Computed values

r²SCAN predicts that Ti2Rh3Sn (space group P-3m1) (remark: elastically unstable) has an elastic constant (C11) of 278 GPa, an elastic constant (C12) of 179 GPa, an elastic constant (C13) of 135 GPa, an elastic constant (C33) of 237 GPa, an elastic constant (C44) of 9.6 GPa and an elastic constant (C14) of 45.1 GPa.

r²SCAN gives CaIr3Sn7 (space group R-3c) a formation energy of -0.36 eV/atom.